DFT results

Within rev-vdW-DF2, an ordered monolayer of the carboxylic acid C5H10O2 (R-COOH → RCOO* + H*, R = butyl, H* on a surface anion) on bare AlN(10-10) (remark: not checked against measurements; a small difference, which magnifies errors) is found to have a reaction energy per additional molecule as coverage goes from 2.59 to 3.24 nm⁻² (negative if favourable) of -4.8 eV and a reaction energy per additional molecule as coverage goes from 3.24 to 4.32 nm⁻² (negative if favourable) of -2.5 eV.